Calculated properties

When Ca2MgN2 (Cmc2_1) is calculated with r2SCAN+rVV10, the magnetic moment per atom is 0.00 μB/atom. We ran time-dependent LDA on MgCN2 (R-3m) and found that its main peak position of the TDDFT energy-loss function is 21.8 eV.